Calculated properties

harmonic transition-state theory on optB88-vdW//rev-vdW-DF2 gives the reaction Al(CH3CH(CH2)CH3)2(hfac)* → Al(CH3CH(CH2)CH3)2* + hfac* on Al-terminated θ-CuAl2(001) (hfac: hexafluoroacetylacetonate) (remark: the same calculation in rev-vdW-DF2 missed its lab check on barriers; the surface itself rearranges; DFT didn't follow the whole path) a log₁₀(k_−1/s⁻¹), reverse step, per site with θ = 1 for each reacting adsorbate, T = 300 °C of 6.3.
ωB97X-D3(BJ) predicts that the gas-phase oxidative addition RhCp + HCl → RhHCpCl has an entropy of reaction at 298 K and 1 bar of -135.7 J/(mol K) and a ΔZPE_rxn of 10.3 kJ mol⁻¹.
HSE06+D3(BJ) gives an O(Hf)2 dangling-bond defect near the a-HfO2/ML-WS2 interface (z = 1.2 Å into amorphous HfO2, with z = 0 at interface 1) (remark: one site in one model) a net spin magnetic moment in charge state -1 of 0.00 μB, a shortest bond length of the O atom, to Hf, charge state -1 of 1.971 Å and an IAO partial charge on O (charge state -1) of -0.78 e.
DFT (LDA) gives polar orthorhombic HfO2 with both Si substitution (6.25% of cation sites) and uncompensated O-site vacancies (3.12% of O sites) (stress-free boundary conditions, one quasirandom Hf30Si2O62 simulation cell, whole-cell polarization switching that swaps polar and spacer layers) (remark: not checked against measurements) a polarization reversal barrier of 69.8 meV per formula unit, a reaction energy of polarization switching, E_final − E_initial, without dopant rearrangement of 53.9 meV per formula unit and a c-axis spontaneous polarization, half the polarization change on switching of 46.8 μC/cm2.
DD-PBE0 on HSE06 geometries predicts that an O self-interstitial in alpha-quartz silica (charge -1, spin 1/2, about C1 symmetry, nucleus: O with 2 Si at 1.69 to 1.80 Å, part of the defect, 1.98 Å from the atom with the most spin) (remark: the sign means little, as η is near 1) has an oxygen-17 quadrupole coupling constant (QCC) of 6.32 MHz.
RPBE//r²SCAN+rVV10 predicts that the reaction MoCl4* → MoCl3* + Cl* (further dissociation; following MoCl5 → MoCl4* + Cl*; the grafted Mo is bonded to four Al of the surface) on clean Al(111) (1.10 nm² surface cell) (remark: not checked against measurements) has a ΔE_r (product at best site found) of -0.30 eV.
PBE0-D3(BJ)//ωB97X-D3(BJ) gives the gas-phase dissociative ionization e⁻ + SnF4(OMe2) → SnF3(OMe2) + F⁺ + 2 e⁻ (remark: not checked against measurements) an E_th (thermochemical, 0 K) of 22.01 eV.
PBE0-D3(BJ)/SMD//B3LYP-D4 predicts that the aqueous cleavage of the Si-O bond of Si(CH3)-O at a corner of the cage Si4O6, whose other corners bear H (a cluster model of a low-k organosilicate) by OH⁻ (3 additional explicit waters, etchant concentration 1 mol/L, direct mechanism with no adduct formation, alternative to the lowest-energy path located) (remark: this method missed its lab check) has an overall free-energy barrier ΔG‡ (25 °C, largest climb from the reactants or any earlier minimum) of 71.5 kJ mol⁻¹.